DFT results

orthorhombic GeO2(110) (space group C222_1, no. 20), film 4.4 angstroms in thickness / PBEsol / calculated band-gap energy: 3.4 eV [experimental value: bulk GeO2 (amorphous): optical gap = 5.6 eV (absorption edge, fused glass)]
rhombohedral NaSbSeTe (space group R3m, no. 160), Se_Na^{×} center, 28-atom supercell / PBEsol / mean radial shift ⟨Δr⟩ of the defect's first neighbours (negative if inward): -0.081 Å / maximum host-atom displacement: 0.599 Å
orthorhombic RuB2, V_B^{×} center, 24-atom supercell / revTPSS / average DOS within approximately ±0.4 eV of the Fermi level: 0.212 states/eV per atom
trigonal ordered In0.5Al0.5Sb0.5As0.5 (space group P3m1, no. 156) / PET-OMat-S+D3(BJ) (machine-learned potential) / bulk modulus K: 53 GPa
D019 ZrNi3, Zr_Ni^{×} center, 24-atom supercell / r²SCAN+rVV10 / average DOS within approximately ±0.4 eV of the Fermi level: 0.504 states/eV per atom
Pt(110), film 12.5 angstroms in thickness / PBEsol / average nearest-neighbor distance: 2.694 Å / film thickness (nucleus to nucleus): 10.81 Å / shortest interatomic distance: 2.668 Å
In2Al2AsSb3 (space group Pmm2) / HSE06@PBE / calculated widest gap in the density of states around E_F: 0.622 eV / calculated E_LUMO − E_HOMO: 0.622 eV
trigonal ordered In0.5Ga0.5N (space group P3m1, no. 156), V_N^{×} center (next to 1 Ga and 3 In), 32-atom supercell / PBE / mean radial shift ⟨Δr⟩ of the defect's first neighbours (negative if inward): -0.040 Å / maximum host-atom displacement: 0.180 Å
tetragonal TiBrCl(100) (space group P4/nmm, no. 129), film 6.9 angstroms in thickness / LDA / total magnetic moment per atom: 0.7 Bohr magnetons per atom
In3P2As (space group P3m1), neutral Li interstitial, 24-atom cell / r²SCAN / maximum host-atom displacement: 0.083 Å
gamma-MoC (space group P-6m2), neutral C vacancy, 36-atom cell / r²SCAN+rVV10+SOC / average DOS within approximately ±0.4 eV of the Fermi level: 0.242 states/eV per atom
orthorhombic Ga3AsP2 (space group Cmc2_1, no. 36) / PET-OMat-S (machine-learned potential) / atomic volume: 22 Å³/atom